Ru at the fcc Cu Σ7(111) twist grain boundary, one solute atom per 1.16 nm² | PBEsol (remark: the same calculation in r2SCAN missed its lab check) | segregation energy at the most stable site, relative to a substitutional site in bulk Cu (negative = favorable segregation) 0.02 eV